Computed values

formula & symmetry & functional & states at Fermi level [per eV per atom] \\
\hline
perovskite PdEuH3 & - & r2SCAN & 0.27 \\
hexagonal Ni2Th & #191 & r2SCAN & 1.079 \\